{"formula": "stillwellite-type NdSiBO5", "sg": "P31, #144", "xc": "DFT-r2SCAN", "electron mass (in the ab plane) [m_e]": 2.6, "electron mass (along c) [m_e]": 2.1}
{"formula": "intermetallic Y4RhGa", "sg": "C2/c, #15", "xc": "DFT-r2SCAN", "mean Bader basin volume (Y) [Å³]": 21.9, "mean Bader basin volume (Rh) [Å³]": 31.2, "mean Bader basin volume (Ga) [Å³]": 39.4}